monolayer of TaOBr2 isostructural with NbOI2, relaxed from a polar start by GGA-PBEsol (remark: not checked against measurements; it has no polar well) → lattice constant along the M–O chain axis 3.844 Å, lattice constant along the halogen-bridged axis 6.914 Å, separation of the two outermost atomic planes 4.20 Å, M–M bond alternation across the halogen bridges, long minus short 0.988 Å
clean C54-TiSi2(001), C atom (bonded to 3 H and C; one of 6 alike) of intact adsorbed SiH2(NHtBu)2, θ = 0.64 nm⁻² by r²SCAN ΔSCF on r²SCAN+rVV10 geometries (remark: its lab check passed, but had no case like this; the thin slab distorts; the surface is metastable, as it has a lower form; at best metastable, as a reacted form is lower; the hole is probably overscreened in this small cell) → BE(C 1s) relative to the Fermi edge with single-line experimental calibration 285.45 eV
amorphous indium gallium oxide with an atomic In:Ga ratio of 2:1, In atom (bonded to 6 O; to 7 O without the defect; 2.41 Å from the defect) at an O vacancy holding two H (charge +2; as one H on metal and a hydroxyl; the missing O was bonded to 1 In and 2 Ga; nearest metals Ga at 2.0 Å, Ga at 2.1 Å, In at 2.4 Å, In at 3.0 Å and Ga at 3.7 Å) by r2SCAN meta-GGA (remark: such values missed their lab check, which had only other elements; a learned potential made the glass) → ¹¹⁵In quadrupole coupling C_Q (eQV_zz/h) -110 MHz, asymmetry ηQ of the quadrupole coupling tensor 0.31
tin on the gallium site near the interface of a-HfO2 on a-InGaZnO4, 2.4 Å into the a-InGaZnO4 from interface 2 by r2SCAN meta-GGA (remark: one site in one model; shallow levels aren't counted) → stable charge q between the valence and conduction band edges of a-InGaZnO4 1 e
individual tungsten atom adsorbed on the (111) surface of silver under an equibiaxial compressive strain of 1.5% by r²SCAN+rVV10 → shortest distance to an Ag atom at the most stable adsorption site 2.76 Å, adsorption height at the most stable site, measured from the clean surface's topmost atom 2.15 Å, Bader charge at the lowest-energy site 0.25 e, unsigned Hirshfeld spin moment of the adatom in its ground-state adsorption site 4.40 μ_B, energy cost of moving from the fcc to the hcp hollow 0.014 eV
gaseous SnF3, name: tin trifluoride by G0W0@ωB97X-D3(BJ)//ωB97X-D3(BJ) (remark: not checked against measurements) → binding energy of the occupied level numbered 1 from the HOMO, degenerate sets counted once 11.5 eV, binding energy of the occupied level numbered 2 from the HOMO, degenerate sets counted once 14.9 eV, binding energy of the occupied level numbered 3 from the HOMO, degenerate sets counted once 15.3 eV, binding energy of the occupied level numbered 4 from the HOMO, degenerate sets counted once 15.8 eV, binding energy of the occupied level numbered 5 from the HOMO, degenerate sets counted once 16.4 eV, binding energy of the occupied level numbered 6 from the HOMO, degenerate sets counted once 18.2 eV
hydroxylated (0001) surface of α-Al2O3 at a bridging OH coverage of 15.3 nm⁻², band of the antisymmetric deformation of CH3 bonded to Si (6 modes per cell) at the reacting site before the step O-SiMe3* + Al2Me6 → O-Al2Me5* + SiMe4 (earlier: SiMe3(NMe2) binds at O-H and loses NMe2 as HNMe2), 1.4 nm² supercell by r²SCAN+rVV10 (remark: not checked against measurements) → infrared intensity per cell for polarization perpendicular to the surface 9.7 km/mol
β-Si3N4(0001) surface with 6.0 NH2 and 6.0 NH groups per nm², Zr atom (in C9H24N3Zr; bonded to 3 N, and to 2 N of the surface) of the adsorbed product of the step N-H* + Zr(NEtMe)4 → N-Zr(NEtMe)3* + HNEtMe, θ = 0.67 nm⁻² by r²SCAN ΔSCF on r²SCAN+rVV10 geometries (remark: not checked against measurements; the product may have lower forms; less sure for a transition metal in a compound) → core-level Zr 3d5/2 binding-energy shift (relative to Zr bonded to 4 N in gaseous Zr(NEtMe)4) -0.86 eV, initial-state part of the Zr 3d5/2 shift (relative to Zr bonded to 4 N in gaseous Zr(NEtMe)4) -0.03 eV, final-state (screening) part of the Zr 3d5/2 shift (relative to Zr bonded to 4 N in gaseous Zr(NEtMe)4) -0.83 eV
zinc-blende BP, Na(B) center, defect charge +1, 1 unpaired spin, with off-site relaxation of Na by r2SCAN meta-GGA (remark: rough, as its spin state depends on the k-points; rough, as an atom is too loosely held to be harmonic; its structure depends on the supercell's size) → on-site force constant of Na along the softest direction 1.6 eV/Å², on-site force constant of Na along the intermediate principal axis 10.6 eV/Å², maximum principal value of the onsite force-constant tensor Φii of the sodium atom 12.2 eV/Å²
otherwise clean AlN(10-10), reaction H2(g) + C2H5* → H* + C2H6(g) (exchange with a surface group; the molecule's H atom bonds to the surface group's C atom, and the rest of the molecule stays on the surface) at a surface Al atom, a neighbouring N bears H, 1.23 nm² cell by ωB97M-V//r²SCAN+rVV10 (remark: not checked against measurements) → E_ads of the unreacted molecule (negative = bound) -0.28 eV, E_rxn (separated products vs. separated reactants) -0.08 eV, reaction energy from separated reactants to adsorbed products, before desorption -0.60 eV, energy of desorption of the gaseous product 0.52 eV
amorphous 3:2:1 indium-gallium-zinc oxide, Ga atom (bonded to 4 O; 3.07 Å from the defect) at an O vacancy (charge +2; the missing O was bonded to 2 In, 1 Ga and 1 Zn; nearest metals In at 2.5 Å, Zn at 2.5 Å, In at 2.6 Å, Ga at 3.1 Å and Ga at 3.1 Å) by r2SCAN meta-GGA (remark: not checked against measurements; a learned potential made the glass; without the cell's charged background, about 0.2 eV higher per unit of positive charge; with the core hole its sign may differ) → initial-state contribution to the Ga 1s binding energy shift from the average over Ga atoms in the defect-free film -0.06 eV, defect-induced initial-state shift in the Ga 1s binding energy of the same atom -0.02 eV
extra Mg atom in H-free amorphous silicon oxycarbide with 9% C, average of the lowest-energy sites of the cells by r²SCAN+rVV10 on r²SCAN geometries (remark: not checked against measurements; the glass is a bond-switching model; a charge between them is left out, as it didn't stay on the guest) → ε(2+/0) − Ev 2.41 eV
monoclinic O2Zr (space group P21/c), (H(i) + Ta(Zr)) complex, charge +1, spin 1/2, about C1 symmetry, nucleus: Zr with 7 O at 2.05 to 2.28 Å, 3.43 Å from the atom with the most spin by PBEsol on HSE06 geometries (remark: hardly checked against measurements for such a metal; this charge is never the stable one; the isotropic part is numerically unsure by about 3 MHz; the isotropic part lacks core polarization) → ⁹¹Zr isotropic hyperfine coupling constant -4.60 MHz
bare Mo(110) surface, band of the antisymmetric deformation of CH3 bonded to N (the higher in wavenumber of 2 such; 2 modes per cell) at the reacting site after the step SiMe3(NMe2) → SiMe3* + NMe2*, 1.1 nm² supercell by GGA-PBEsol (remark: such values missed their lab check in r2SCAN+rVV10; the product may have lower forms) → intensity-weighted band center in the harmonic approximation 1412 1/cm
aqueous AlF2(H2O)-OAl(OH)2(H2O) + HF + H3O⁺ reaction (Al–O cleavage, Al2O3 cluster model), with 3 extra waters treated explicitly, 1 mol L⁻¹ preassembled etchant, metal first coordinates the incoming group by ωB97M-V/SMD//B3LYP-D4 (remark: this method missed its lab check; includes the metal's uptake of water; the metal may hold too few waters; forms with a further bridge, which can be much lower, were left out) → ΔGRC relative to isolated reactants (T = 25 °C) -77.7 kJ/mol, ΔG of TS1 for Al-F bond formation at 25 °C with respect to the separate reactants -59.9 kJ/mol, relative free energy of the pre-cleavage intermediate carrying a new non-aqua ligand on the metal (25 °C, sum of isolated reactants set to zero) -110.7 kJ/mol, relative free energy of TS2 at 25 °C (Al-O cleavage, separated reactants taken as zero) -67.8 kJ/mol, relative Gibbs energy of the post-reaction complex (25 °C, separated reactants as zero) -79.5 kJ/mol
wurtzite GaN (space group P63mc), Li on Ga's site next to interstitial Be, in its lowest form at each charge by HSEsol (remark: not checked against measurements) → P_min (q = +1, EF at VBM), lowest principal value of the elastic dipole tensor Pij (P > 0 for expansion) -1.2 eV, P2 (principal elastic dipole components ordered P1 ≤ P2 ≤ P3, positive = expansive), q = +1, EF = E_VBM 1.2 eV, largest elastic dipole eigenvalue at charge +1, Fermi energy at the valence-band maximum (positive if the lattice expands) 8.8 eV
a Ga vacancy with added H near the interface of Si3N4 on the polar faces of Al0.25Ga0.75N, 3.2 Å into the Al0.25Ga0.75N from interface 1, the metal face, (0001), of Al0.25Ga0.75N against Si3N4 by TASK (remark: one site in one model; the same calculation in HSE06 missed its lab check) → ε(0/-1) − E_VBM, Al0.25Ga0.75N 0.94 eV, ε(-1/-2) − E_VBM, Al0.25Ga0.75N 1.42 eV
TiN(111) slab capped by a complete O plane in place of the next N plane, with one O–H bond per three capping O atoms, C atom (in a molecule with no bond to the surface; bonded to 3 H and O) of intact adsorbed MeOH, θ = 1.08 nm⁻² by r²SCAN on r²SCAN+rVV10 geometries (remark: an idealized termination) → ground-state Bader charge of C 0.60 e
amorphous 1:1:2 indium-gallium-zinc oxide, O atom (bonded to 1 In and 2 Ga at 1.81 to 2.19 Å), no defects, quench #8 by LAK on r²SCAN geometries (remark: such values missed their lab check; a learned potential made the glass) → oxygen-17 quadrupolar coupling C_Q 5.26 MHz
bare GaAs(110) surface, C atom (bonded to O and 2 C) of intact adsorbed hexafluoroacetylacetone (enol), θ = 0.74 nm⁻² by r²SCAN ΔSCF on r²SCAN+rVV10 geometries (remark: its lab check passed, but had no case like this; less sure, as electrons probably drifted into a level that the hole pulls down) → C 1s core-level binding energy (CLBE, from the surface's pre-adsorption vacuum level, aligned to one measured peak) 291.26 eV
(11-21)[1-100] symmetric tilt grain boundary in hcp Ru, uniaxial tension normal to the boundary at 0 K, in-plane lattice fixed, 40-site bicrystal, narrowest width 4.7 Å, boundary spacing 13 Å, 450 eV plane-wave cutoff, strain relative to the clean bicrystal's length by r2SCAN meta-GGA → maximally elongated Ru–Ru bond length at maximum stress 3.47 Å, largest empty-sphere radius at the maximum stress, measured to nuclear centres 2.0 Å, maximum relative lateral slip of neighbor atoms at the stress maximum 0.4 Å
the reactant complex of the gas-phase protolysis W(OH)3Cl2 + H2O → W(OH)4Cl + HCl, doublet by PW6B95-D3(BJ)//ωB97X-D3(BJ) (remark: not checked against measurements; strong spin-orbit coupling is left out) → enthalpy minus the summed enthalpies of the isolated reactants, all at 298 K -57.0 kJ/mol
amorphous In-Ga oxide (In:Ga = 1:1), In atom (bonded to 6 O; 3.75 Å from the defect) at interstitial H (charge -1; as H on metal; nearest metals Ga at 1.7 Å, In at 1.8 Å, Ga at 2.7 Å, In at 3.1 Å and Ga at 3.3 Å) by LAK on r²SCAN geometries (remark: such values missed their lab check, which had only other elements; a learned potential made the glass; usually not the lowest form at this charge; includes a lasting rearrangement of the glass) → ¹¹⁵In quadrupole coupling C_Q (eQV_zz/h) -142 MHz
a-InGaZnO4 (low density, 5.53 g/cc), O atom (of a hydroxyl; neighbours In at 2.13 Å (which has 6 O), In at 2.13 Å (5 O); H at 0.972 Å; 0.97 Å from the defect) at interstitial H (charge +1; as a hydroxyl; nearest metals In at 2.6 Å, In at 2.7 Å, Zn at 2.8 Å, Zn at 3.0 Å and In at 3.1 Å), 1 eV broadening, energies calibrated against the measured ZnO peak by r²SCAN with half a core hole (remark: not checked against measurements; a learned potential made the glass) → peak absorption cross section at the oxygen K edge (1st peak out of 2) 1.11 Mb, peak absorption cross section at the oxygen K edge (2nd peak out of 2) 1.11 Mb
Pt(111)-supported Nb6 cluster, most stable configuration found, no reaction with the surface by r²SCAN+rVV10 (remark: this method missed its lab check; the program warned about an electronic state) → average adatom–adatom binding energy per atom of the cluster, isolated-adatom reference (positive = attractive) -0.48 eV, detachment energy of one atom to an isolated adatom -0.59 eV, E_f/atom, referenced to the bulk metal 0.24 eV, Eb = (E_slab + n E_atom − E_cluster/slab)/n 6.52 eV, fragmentation energy, N → 4 + 2 atoms, both fragments adsorbed -0.06 eV, fragmentation energy, N → 3 + 3 atoms, both fragments adsorbed 0.01 eV
HfO4Zr (space group Pc), (Ta(Hf) + Mg(Hf)) complex, polar orthorhombic phase, Hf and Zr in alternate (001) planes, charge -2, spin 1/2, about C1 symmetry, nucleus: Hf with 7 O at 2.04 to 2.27 Å, 3.8 Å from the atom with the most spin by HSE06 hybrid DFT (remark: hardly checked against measurements for such a metal; the isotropic part lacks core polarization) → ¹⁷⁷Hf HFC principal value Aii (lowest in magnitude) 1.67 MHz, ¹⁷⁷Hf HFC principal value Aii (second largest in magnitude) 1.84 MHz, largest-magnitude principal value of the ¹⁷⁷Hf hyperfine tensor 2.78 MHz
amorphous indium gallium oxide with an atomic In:Ga ratio of 3:1, O atom (bonded to 3 In; 2.05 Å from the defect) at interstitial H (charge +1; as a hydroxyl; nearest metals In at 2.4 Å, In at 2.6 Å, Ga at 2.8 Å, In at 2.8 Å and In at 3.0 Å) by HSE06 on r²SCAN geometries (remark: such values missed their lab check; a learned potential made the glass; includes a lasting rearrangement of the glass) → oxygen-17 quadrupolar coupling C_Q 6.11 MHz
W-substituted SrHfO3 perovskite (1 W replacing Hf, 1 Sr vacancy, 8-f.u. cell), lowest-energy configuration found, zero stress, space group P1, pseudocubic axes with a ≤ b ≤ c by PBEsol on r²SCAN+rVV10 geometries (remark: not checked against measurements) → mean Born dynamical charge of strontium in the a direction 2.48 e, mean Sr BEC along b 2.51 e, ⟨Z*cc⟩ of Sr 2.53 e, mean Born dynamical charge of hafnium in the a direction 5.88 e, mean Hf BEC along b 5.84 e, ⟨Z*cc⟩ of Hf 5.98 e
zircon-type HfO4Si, Co(Hf) center, charge -3, spin 1, about C2v symmetry, nucleus: Si with 4 O at 1.60 to 1.64 Å, 3.48 Å from the atom with the most spin, mean of 2 alike by DD-PBE0 on HSE06 geometries → N↑ − N↓ in the atom's Voronoi cell 0.001 electrons
MgCl2(10-14) slab, ligand transfer Cl* + Si(CH3)3(NMe2) → NMe2* + SiCl(CH3)3, which hands NMe2 to a top Mg atom (originally bonded to 5 Cl), surface unit cell of 1.56 nm² by RPBE//r²SCAN+rVV10 (remark: r2SCAN+rVV10 missed its lab check on barriers; includes a rearrangement after desorption) → highest overall barrier between any state and a later state, with the desorption step counted 2.29 eV
amorphous 2:1:3 indium-gallium-zinc oxide, Zn atom (bonded to 4 O; 3.84 Å from the defect) at an O vacancy holding one H (charge -1; as H on metal; the missing O was bonded to 3 In and 1 Zn; nearest metals In at 2.0 Å, Zn at 2.4 Å, In at 2.4 Å, In at 2.5 Å and Zn at 2.9 Å) by HSE06 on r²SCAN geometries (remark: such values missed their lab check; a learned potential made the glass; metals trap two of the electrons, and in HSE06 such forms are almost never as stable as charge +1; includes a lasting rearrangement of the glass) → ⁶⁷Zn quadrupolar coupling constant C_Q 45.7 MHz
alpha-OSn (space group P4/nmm), (Na(Sn) + F(O)) complex, charge state 0 by r2SCAN meta-GGA (remark: such values missed their lab check, which had only other elements) → average change in tin 3d binding energy from its perfect-crystal value for 2 atoms 2.8 Å from the defect center (initial-state approximation) 0.08 eV, initial-state ΔBE(Sn 3d) vs. defect-free crystal (single atom at r = 3.1 Å from defect center) 0.17 eV, average change in tin 3d binding energy from its perfect-crystal value for 2 atoms 3.8 Å from the defect center (initial-state approximation) -0.20 eV, initial-state ΔBE(Sn 3d) vs. defect-free crystal (single atom at r = 4.0 Å from defect center) -0.13 eV, Sn 3d binding energy shift from the defect-free crystal in the initial-state approximation, for one atom 4.7 Å from the defect centre (lower value of 2 site types at this distance) -0.21 eV, Sn 3d BE(defective) − BE(pristine), initial state only, 2-atom mean for the higher-valued of 2 kinds of site at 4.7 Å from the defect centre 0.06 eV